Computed values

MgGa2SiN4 (Pmn21, no. 31) by r²SCAN+rVV10 with the gap of HSE06, with independent particles -> film's extinction coefficient k at 193 nm 0.32, film's refractive index n at 193 nm 2.75
La3Mg7In4 (Immm, no. 71) by r²SCAN+rVV10, with independent particles -> film's extinction coefficient k at 193 nm 1.83, film's refractive index n at 193 nm 0.52, thickness for an optical density of 3 at 193 nm 64 nm
η-carbide-type Mo3Fe3N by r²SCAN, with independent particles -> film's extinction coefficient k at 193 nm 2.31, film's refractive index n at 193 nm 1.29, thickness for an optical density of 3 at 193 nm 48 nm
Pb3GeS4 (I4/mmm, no. 139) by r²SCAN+rVV10 with the gap of HSE06, with independent particles -> film's extinction coefficient k at 193 nm 1.85, film's refractive index n at 193 nm 0.86
Sr6N3ClF2 (P-3m1, no. 164) by r²SCAN with the gap of HSE06, with independent particles -> film's extinction coefficient k at 193 nm 0.86, film's refractive index n at 193 nm 1.75
Mn7Pd9 (I4/mmm, no. 139) by r²SCAN, with independent particles -> film's extinction coefficient k at 193 nm 1.81, film's refractive index n at 193 nm 1.07
In3Se2S2 (C2/m, no. 12) by r²SCAN+rVV10 with the gap of HSE06, with independent particles -> film's extinction coefficient k at 193 nm 2.03, film's refractive index n at 193 nm 2.01, thickness for an optical density of 3 at 193 nm 52 nm
Tm4ZrN5 (C2/m, no. 12) by r²SCAN, with independent particles -> film's extinction coefficient k at 193 nm 1.13, film's refractive index n at 193 nm 2.47, thickness for an optical density of 3 at 193 nm 91 nm